Calculated properties

α-Al2O3 [R-3c], Os on Al's site, charge +2, spin 3/2, about C3 symmetry, nucleus: Al with 6 O at 1.80 to 2.07 Å, 2.9 Å from the atom with the most spin, mean of 3 alike | r2SCAN on HSE06 geometries | ²⁷Al C<sub>Q</sub> -3.47 MHz | ∫(ρ↑ − ρ↓) dV over the atom's Voronoi cell 0.004 electrons
w-AlN, complex formed by substitutional B on the Al site and substitutional C on the N site (B<sub>Al</sub>–C<sub>N</sub>), charge +2, spin 1/2, about Cs symmetry, nucleus: Al with 4 N at 1.86 to 2.02 Å, 3.13 Å from the atom with the most spin, mean of 2 alike | PBEsol on HSE06 geometries | ²⁷Al C<sub>Q</sub> 7.50 MHz | ∫(ρ↑ − ρ↓) dV over the atom's Voronoi cell 0.018 electrons